First-principles data

We ran B3LYP-D4/C-PCM with 12 explicit outer waters on [TeO(OH)2(H2O)]⁰(aq) (singlet seesaw complex) and found that its average Te–O(oxo) bond length is 1.868 Å, its d_avg(Te–OH) is 1.979 Å, its Te–water bond distance (avg.) is 2.515 Å, its H-bond count with outer waters (solute as donor) is 4 and its number of solute–outer water hydrogen bonds with the solute as acceptor is 4.
We ran B3LYP-D4/C-PCM with 12 explicit outer waters on the aqueous [TeO2(OH)(H2O)]⁻ ion (singlet seesaw complex) and found that its average Te–O(oxo) bond length is 1.890 Å, its d_avg(Te–OH) is 2.010 Å, its Te–water bond distance (avg.) is 2.760 Å, its ⟨n_HB⟩ donated to outer-shell waters is 2.5 and its avg. no. of H-bonds accepted from outer H₂O is 7.
When aqueous [TeO(OH)2(H2O)2] (square pyramidal, singlet) is calculated with B3LYP-D4/C-PCM with 12 explicit outer waters, the average Te–O(oxo) bond length is 1.881 Å, the d_avg(Te–OH) is 1.993 Å, the Te–water bond distance (avg.) is 2.673 Å, the H-bond count with outer waters (solute as donor) is 6 and the number of solute–outer water hydrogen bonds with the solute as acceptor is 5.